Simulation summary

Task: estimate the HSE06 result for vacant O site in amorphous In–Ta oxide (In:Ta = 5:1) (averaged over sites, EF = CBM, ½O₂ reference) (remark: a learned potential made the glass; not checked against measurements; single trapped electrons weren't searched, and may be lower in hybrids; some of its traps are shallow in r2SCAN, and may ionise in a larger cell; at some sites another trap is over 1 eV lower).
Answer: E_f (q = 0) 3.36 eV

Task: estimate the r2SCAN result for an N vacancy near the interface of Si₃N₄ on the polar faces of Al₀.₂₅Ga₀.₇₅N (5.0 Å into the amorphous Si3N4 from interface 1, the metal face, (0001), of Al0.25Ga0.75N against Si3N4, at a site bonded to 3 Si, Fermi level at the VBM of Al0.25Ga0.75N, against N2 molecules) (remark: one site in one model; includes a wider rearrangement of the stack; the carrier is trapped on other atoms nearby; not checked against measurements).
Answer: E_f (q = +2) -2.76 eV

Q: What does HISS give for oxygen vacancy in amorphous In–Si–Zn–O (In:Si:Zn = 3:1:2) (averaged over sites, EF = CBM, ½O₂ reference) (remark: a learned potential made the glass; not checked against measurements; some of its traps are shallow in r2SCAN, and may ionise in a larger cell)?
A: The E_f (q = 0) is 3.83 eV.

Task: estimate the HISS result for arsenic on the gallium site near the HfO₂/GaAs(110) interface (1.1 Å into the GaAs from interface 2, the lower (110) face of GaAs against HfO2, at a site bonded to 3 As + 1 O, Fermi level at the VBM of GaAs, against grey As and α-Ga) (remark: one site in one model; a hybrid's energy for a metal is a doubtful reference; not checked against measurements).
Answer: E_f (q = +2) 1.94 eV, E_f (q = +1) 2.33 eV and E_f (q = 0) 2.31 eV

Q: What does RPBE//rev-vdW-DF2 give for CH₃N(CH)CH/Pt(111) (remark: the same calculation in rev-vdW-DF2 missed its lab check)?
A: The energy of formation from CH₄(g), NH₃(g) and H₂(g) is 4.11 eV.

Task: estimate the HISS result for the O interstitial near the amorphous HfO₂/monolayer MoS₂ interface (0.1 Å into the monolayer MoS2 from interface 2, bonded to 3 Hf at charge +2, bonded to 3 Hf at charge -2, Fermi level at the VBM of monolayer MoS2, against O2 molecules) (remark: one site in one model; the defect moves or rebonds away from this site; not checked against measurements).
Answer: E_f (q = +2) -2.03 eV

Task: estimate the optB88-vdW//rev-vdW-DF2 result for SiH₂CH₃ on Si-terminated NbSi₂(101̄2) with 16.3 F atoms per nm² preadsorbed (slab area 1.53 × 10⁻¹⁴ cm² per cell) (remark: the same calculation in rev-vdW-DF2 missed its lab check on clean surfaces; the surface itself rearranges; the layer rearranges into a higher form than its reference, and a lower one may exist; the layer has a lower arrangement that the search missed; may include a further rebuilding of the surface).
Answer: energy of formation from CH₄(g), SiH₄(g) and H₂(g) 0.57 eV and coverage-induced change in adsorption energy from the clean surface (positive if weaker) 1.21 eV

Task: estimate the r²SCAN+rVV10//rev-vdW-DF2 result for Al(dmap)(CH3) adsorbed on Al-terminated NiAl(100) (dmap: 1-dimethylamino-2-propoxide) (remark: the same calculation in rev-vdW-DF2 missed its lab check; some starts fell apart, so it may be short-lived).
Answer: formation energy referenced to solid Al and gas-phase CH₄, H₂O, NH₃ and H₂ 2.27 eV

Q: What does r²SCAN+rVV10//rev-vdW-DF2 give for adsorbed CH₂C on Ir(111) with preadsorbed C at 3.9 atoms/nm² (slab area 1.03 × 10⁻¹⁴ cm² per cell) (remark: the same calculation in rev-vdW-DF2 missed its lab check on clean surfaces; the search may have missed a lower arrangement of the layer)?
A: The ΔEf [CH₄(g)/H₂(g) reference] is 1.92 eV and the coverage-induced change in adsorption energy from the clean surface (positive if weaker) is 0.51 eV.

Q: What does HSE06 give for V_O near the a-SiO₂/β-Ga₂O₃(2̄01) interface (5.7 Å into the amorphous SiO2 from interface 1, at a site bonded to 2 Si, Fermi level at the VBM of β-Ga2O3, against O2 molecules) (remark: one site in one model; not checked against measurements)?
A: The E_f (q = +1) is 4.59 eV and the E_f (q = 0) is 5.45 eV.

Q: What does rev-vdW-DF2 give for Cu(CF3C(O)CC(CF3)O)(hfac) adsorbed on Al/Cu-terminated η2-CuAl(001) (axes b < c < a) (hfac: hexafluoroacetylacetonate) (remark: this method missed its lab check; some starts fell apart, so it may be short-lived)?
A: The formation energy referenced to solid Cu and gas-phase H₂O, CH₄, HF and H₂ is 15.34 eV.

Task: estimate the optB88-vdW//rev-vdW-DF2 result for Rh(C2H4)2 adsorbed on Al/Rh-terminated RhAl(110) precovered with 5.9 AlCl per nm² (1.01 nm² cell) (remark: the same calculation in rev-vdW-DF2 missed its lab check on clean surfaces).
Answer: reaction energy of formation from solid rhodium, gaseous CH₄ and gaseous H₂ 2.65 eV and coverage-induced change in adsorption energy from the clean surface (positive if weaker) -0.47 eV

Task: estimate the rev-vdW-DF2 result for AlH(CH3) adsorbed on Al-terminated γ-TiAl(110) precovered with 4.4 N(CH3)2 per nm² (slab area 1.37 × 10⁻¹⁴ cm² per cell) (remark: this method missed its lab check on clean surfaces; the layer rearranges into a higher form than its reference, and a lower one may exist).
Answer: formation energy relative to Al(s) and CH₄(g) -0.59 eV and coverage-induced change in adsorption energy from the clean surface (positive if weaker) -0.29 eV

Task: estimate the HSE06 result for interstitial O near the interface of ZrO₂/SiO₂ on Si(001) (0.9 Å into the amorphous SiO2 from interface 1, the upper (001) face of Si against SiO2, bonded to 2 Si at charge +1, bonded to 2 Si at charge -2, Fermi level at the VBM of Si, against O2 molecules) (remark: one site in one model; its rebonding leaves an atom further out short of a bond; the defect moves or rebonds away from this site; not converged with the cell's size; not checked against measurements).
Answer: E_f (q = +1) -1.25 eV, E_f (q = 0) -1.20 eV and E_f (q = -1) -0.45 eV

Q: What does HISS give for an O vacancy near the interface of HfO2 on GaN(0001) (3.0 Å into the amorphous HfO2 from interface 1, the Ga face, (0001), of GaN against HfO2, at a site bonded to 3 Hf, Fermi level at the VBM of GaN, against O2 molecules) (remark: one site in one model; includes a wider rearrangement of the stack; the defect moves or rebonds away from this site; not checked against measurements)?
A: The E_f (q = +1) is 1.83 eV.

Q: What does r2SCAN give for O interstitial near the amorphous ZrO₂/amorphous Al₂O₃ interface (5.1 Å from interface 2 in a-Al₂O₃, bonded to 2 O for q = +2 and to 3 Al for q = -2, EF at the VBM of a-ZrO₂, relative to O₂ molecules) (remark: one site in one model; the defect moves or rebonds away from this site; not converged with the cell's size; not checked against measurements)?
A: The E_f (q = -2) is 3.21 eV.